First-principles data

Crystal	Case	Method	Remark	Shortest Al–N bond length [Å]	Longest Al–N bond [Å]
AlN(0001) surface with three F atoms per four surface Al atoms	surface Al atom (bonded to 3 N; 2.0 Å below the adsorbate-free surface's top heavy atom) beside intact adsorbed SiH2Cl2, coverage 1.00 × 10¹⁴ cm⁻²	r2SCAN+rVV10	the slab has an unscreened polarization field; at best metastable, as a reacted form is lower; a bond of the surface opens	1.82	1.83